BEEF-vdW run on Cu2CdPbSTe3 (Cm), keeping the Cu2CdGeSTe3 lattice finished: density of states within about 0.2 eV of the Fermi energy = 0.200 states/eV per atom
GGA-PBEsol run on ordered In0.8Al0.2P (Imm2) finished: bulk modulus B0 = 70 GPa
MACE-MPA-0 (machine-learned potential) run on Cd2SnSiSb4 (I-42m) finished: Voigt–Reuss–Hill shear modulus = 10.85 GPa, VRH-averaged elastic modulus E = 29.71 GPa, elastic constant C11 = 48.12 GPa, elastic constant C12 = 30.42 GPa, elastic constant C13 = 33.97 GPa, elastic constant C33 = 49.03 GPa
DFT-LDA run on Na2Ga2SeTe3 (C2) finished: cell volume per atom = 29.8 Å^3/atom
r²SCAN run on HfZr2 (P6/mmm), -0.5% biaxial strain in the (0001) plane finished: cell volume per atom = 22.5 Å^3/atom
r²SCAN run on HfV2N (P4/nmm) finished: softest optical mode frequency at q = 0 (negative if unstable) = 81.11 cm-1
DD-RSH-CAM run on NaO2Cl (C2/c), under uniaxial strain of -0.5% in the [001] direction finished: calculated minimum direct band gap = 7.265 eV
GGA-PBEsol run on CaYPt2 (Fm-3m) finished: cell volume per atom = 20.2 Å^3/atom